Calculated properties

* Be2Mg5S4Se3 in R3m, #160: PBEsol ΔHf -1.15 eV per atom
* LiS in Fm-3m: RPA@r2SCAN ΔHf -0.67 eV per atom
* Ru2IrO6 in P-3m1, #164: r2SCAN+rVV10 (remark: doubtful: it includes the strain energy of another functional's geometry) ΔHf -0.94 eV per atom
* Ge2SnSiO8 in Imm2: SevenNet-0+D3(BJ) (machine-learned potential) ΔHf -1.95 eV per atom
* In5AgSeS7 in R3m, #160: PBEsol ΔHf -0.54 eV per atom
* BaRuO4 in I41/amd: PBEsol ΔHf -1.67 eV per atom
* CrRh5 in P4/mmm, #123: PBEsol ΔHf -0.04 eV per atom
* LiBiO3 in R3c, #161: r2SCAN ΔHf -1.37 eV per atom
* RaAgSH in P4/nmm, #129: rSCAN ΔHf -0.85 eV per atom
* La2Pt3Cd3 in Amm2, #38: LDA ΔHf -0.61 eV per atom
* TiAg2Al4 in R-3m, #166: vdW-DF-C09 (remark: doubtful: it includes the strain energy of another functional's geometry) ΔHf -0.12 eV per atom
* TiTaMoIr in F-43m, #216: SCAN (remark: doubtful: it includes the strain energy of another functional's geometry) ΔHf -0.74 eV per atom
* ScGaAl2O6 in P-3m1, #164: PBEsol ΔHf -2.93 eV per atom
* Mg2Ni2Si3 in C2/m: r2SCAN ΔHf -0.35 eV per atom
* CsAsCl6 in F-43m: SCAN ΔHf -1.07 eV per atom
* Li5RuO4 in C2/m: r2SCAN ΔHf -1.87 eV per atom
* ZrFe2Sn in Fm-3m, #225: HSE06 (remark: doubtful: it includes the strain energy of another functional's geometry) ΔHf 0.17 eV per atom
* Cu4Al in I4/m, #87: PET-OMat-S (machine-learned potential) ΔHf -0.15 eV per atom
* In2Ga3P4As in Cm, #8: MS-PBEl (remark: doubtful: it includes the strain energy of another functional's geometry) ΔHf -0.30 eV per atom
* SrPbF6 in R-3, #148: r2SCAN ΔHf -2.92 eV per atom
* Nb2Mn in I4/mmm, #139: HSE06 (remark: doubtful: it includes the strain energy of another functional's geometry) ΔHf 0.41 eV per atom
* WP in P63/mmc: r2SCAN ΔHf 0.26 eV per atom
* Mg4PtRh in Cmmm, #65: RPA@r2SCAN ΔHf -0.52 eV per atom
* Ta15Ru in Pm-3m, #221: PET-OMat-S (machine-learned potential) ΔHf -0.07 eV per atom